| formula | space group | case | theory | remark | result |
|---|---|---|---|---|---|
| beta-silicon nitride | - | point defect Ge(N), at the N site with 3 Si neighbors (average distance 1.73 Å), spin moment 1 μB in the +2 charge state and 0 μB in the +1 charge state | HISS | one charge is never the lowest (negative U) | total mass-weighted distortion ΔQ (+2/+1) 1.34 amu^½ Å; largest single-atom relaxation between charge states +2 and +1 0.12 Å |
| bare W(110) | - | reaction Ru(cymene)(chd) → RuC16H20* + H* + H* (in which further bonds part too; Ru(cymene)(chd) = (1,3-cyclohexadiene)(p-cymene)ruthenium), 1.13 nm² cell, gas at 10 Pa | transition-state theory on optB88-vdW//r2SCAN+rVV10 | r2SCAN+rVV10 missed its lab check on sticking probabilities; from a constrained structure, not a true saddle; other bonds change too; with estimated vibrations | log10(k_−1/s⁻¹) for the reverse step at 250 °C -18.0 |
| amorphous In-Ga-Zn oxide (In:Ga:Zn = 5:1:6) | - | O atom (bonded to 3 In and 1 Zn; 3.45 Å from the defect) at an O vacancy (charge 0; the missing O was bonded to 1 In, 1 Ga and 2 Zn; nearest metals Ga at 1.5 Å, In at 2.0 Å, Zn at 2.1 Å, Zn at 2.8 Å and Zn at 2.9 Å) | LAK on r2SCAN geometries | such values missed their lab check; a learned potential made the glass | C_Q(¹⁷O) 2.50 MHz |
| hexagonal lanthana | P-3m1 | H(i)-V(O) complex, charge -2, spin 3/2, on the O site with 4 La at a mean 2.39 Å, about C3v symmetry, nucleus: O with 4 La at 2.31 to 2.46 Å, 2.41 Å from the atom with the most spin, mean of 3 alike | HSE06 | the ground state is unsure | a_iso(¹⁷O) -1.13 MHz; ¹⁷O axial hyperfine parameter b with A∥ = a + 2b 1.20 MHz; site spin magnetisation (Voronoi-cell integration) 0.141 electrons; integrated s spin density inside the atomic PAW sphere 0.001 electrons; local p-channel spin population (PAW-sphere projection) 0.023 electrons |
| F adatom on Mo(110) precovered with 16.9 Si atoms per nm² | - | slab cell with a surface area of 1.12 nm² | optB88-vdW//rev-vdW-DF2 | the same calculation in rev-vdW-DF2 missed its lab check on clean surfaces | binding energy to the surface (negative if bound) -5.17 eV; change in adsorption energy relative to the clean surface (positive = weaker binding) 0.01 eV |
| monolayer H-MoTe2 on a polar monolayer of CuInP2S6 | - | √3×√3 on 1×1 cells, rotated by 30°, the polar layer strained to fit, as the polar layer's dipole switches from away from H-MoTe2 to toward it | rev-vdW-DF2 | not checked against measurements | ΔE -1.49 meV/Å^2; shift of the electrostatic potential in the vacuum above relative to that in the vacuum below 0.904 V; change in the valence band offset (H-MoTe2's edge minus the polar layer's) -0.394 eV; change in the conduction band offset (H-MoTe2's edge minus the polar layer's) -0.552 eV; change in the mean electrostatic potential at H-MoTe2's atoms relative to the polar layer's 0.492 V |
| amorphous mixed oxide of indium, gallium and zinc in the atomic proportions 1:3:2 | - | O atom (bonded to 1 In, 1 Ga and 2 Zn; 2.58 Å from the defect) at interstitial H (charge -1; as H on metal; nearest metals Zn at 1.8 Å, In at 1.9 Å, Ga at 2.7 Å, In at 3.2 Å and Ga at 3.2 Å) | r2SCAN | such values missed their lab check; a learned potential made the glass; usually not the lowest form at this charge | C_Q(¹⁷O) 1.41 MHz; quadrupolar asymmetry 0.48 |
| gaseous WCl5(C2H4)⁻ | - | triplet, anion of: pentachloro(ethylene)tungsten | ωB97X-D3(BJ) | - | ZPE 1.653 eV |
| (0001) surface of ruthenium with every fcc hollow occupied by one hydrogen atom | - | S atom (in CHOS; bonded to C, and to 3 Ru of the surface) of reacted COS (turned into CHOS (with H from the slab, on Ru)), adsorbate coverage of 0.99 per nm² | PBEsol ΔSCF on r2SCAN+rVV10 geometries | its lab check passed, but had no case like this; other products may be lower | EB(S 2p3/2) (EF = 0, calibrated to one experimental line) 162.36 eV |
| hydroxylated α-Al2O3(0001) (15.3 bridging OH/nm²) | - | N atom (in C3H8HfN; bonded to 2 C and Hf) of the adsorbed product of the step O-H* + (O)2Hf(NEtMe)2* → (O)3Hf(NEtMe)* + HNEtMe (earlier: Hf(NEtMe)4 binds at O-H and loses NEtMe as HNEtMe, then the grafted group loses NEtMe as HNEtMe to another O-H), adsorbate coverage of 0.73 per nm² | PBEsol ΔSCF on r2SCAN+rVV10 geometries | its lab check passed, but had no case like this; the product may have lower forms | N 1s core-electron binding energy (CEBE) from the adsorbate-free substrate's vacuum level on a scale anchored to one measured line 401.78 eV |
| the reaction MoO2Cl2(g) + 5 SiH4(g) → MoSi2(s) + SiCl2(g) + 2 SiO(g) + 10 H2(g) | - | - | RPBE//rev-vdW-DF2 | this method missed its lab check, putting depositions too far uphill | electronic energy of reaction 1.98 eV; ΔrG at 200 °C, pi = 1 bar for every gas -2.28 eV; ΔrG at 300 °C, pi = 1 bar for every gas -3.08 eV; ΔrG at 400 °C, pi = 1 bar for every gas -3.90 eV |
| gas-phase ligand exchange Pt(MeCp)(CH3)3 + BCl3 → Pt(MeCp)(CH3)2Cl + BCl2CH3 | - | - | PW6B95-D3(BJ)//ωB97X-D3(BJ) | not checked against measurements | reaction enthalpy ΔHr (298 K) -16.7 kJ/mol |